Simulation summary

Crystal, Case, Theory, Remark, Result
a free-standing (101) film of 2 cation layers cut from tetragonal (P42/nmc) HfO2, "indexed on a 3.6 × 3.6 × 5.2 Å cell, with 4 × (O replaced by 2 F) on each face per 45 Å² cell", r²SCAN+rVV10, "not checked against measurements; the film left that phase as it relaxed, and what it became depends on the search", "excess stress per surface in the direction of the 7.13 Å cell edge (positive values tensile) 0.68 N/m; surface excess stress per side of the slab, at right angles to the 7.13 Å cell axis (negative if compressive) -0.66 N/m; per-face excess shear stress magnitude along the 7.13 Å cell vector 0.85 N/m"
"diamond(100)-2×1, clean, symmetric-dimer model", "surface C atom (bonded to H and 3 C; 0.1 Å above the adsorbate-free surface's top heavy atom) beside reacted MeOH (split into CH3O (on C) and H (on C)), adsorbed at an areal density of 0.99/nm²", HSE06 ΔSCF on r²SCAN+rVV10 geometries, other products may be lower, "C 1s core-level binding energy (CLBE, from the surface's pre-adsorption vacuum level, aligned to one measured peak) 290.55 eV; carbon 1s core-electron binding energy shift (ΔCEBE) from the same level in the substrate -0.45 eV"